Simulation summary

crystal	symmetry	method	remark	result
HfSe2S	P21/m	r2SCAN	-	optical dielectric constant calculated with r2SCAN 9.24
Zr3Sc2N4	C2/m	r2SCAN+rVV10	-	E_form -1.90 eV/atom
Er5Si3(0001) slab	P6_3/mcm	r2SCAN	-	vacuum work function 2.48 eV
CuSc3Si2(101) slab	Pnma	r2SCAN+rVV10	-	surface energy σ 1.60 J m-2
Rh3Sm2Ge(01-12) slab	R-3m	RPBE	on (01−12), next to Rh and Sm	RPBE energy barrier for N2 dissociation from the molecularly adsorbed state 2.07 eV; E_a(N2(g) dissociative adsorption, RPBE) 1.20 eV; RPBE energy of N2 fragments coadsorbed on neighboring sites 0.60 eV; E_TS for N2 dissociation in RPBE 1.201 eV
SnPdLa(11-24) slab	P6_3/mmc	r2SCAN	perhaps lowered by a distortion	surface energy σ 0.90 J m-2
SnGaLiSe4	I-4	r2SCAN+rVV10	-	magnetic moment 0.00 Bohr magnetons per atom
WGa15Ge4Sb8Te4	Cm	r2SCAN+rVV10	-	average volume per atom 27.4 Å^3/atom
orthorhombic neodymium ferrite	-	r2SCAN+U	-	minimum directional electron effective mass 2.84 mₑ; largest principal value of the conduction-band effective mass tensor 8.93 mₑ; splitting between the lowest and next conduction bands at the conduction band minimum 0.11 eV; minimum interband spacing to the next-higher band over near-edge electron states 0.02 eV; abs(E_c↑ − E_c↓) 0.00 eV; effective hole mass m_h* along the direction of smallest mass 1.31 mₑ
Tl3HgCs	I4mm	r2SCAN	-	magnetic moment 0.00 Bohr magnetons per atom
MoTi15	P-6m2	r2SCAN	-	magnetic moment 0.00 Bohr magnetons per atom
monoclinic MoGd2O6	-	r2SCAN	-	energy to create one oxygen vacancy on a crystal facet 3.81 eV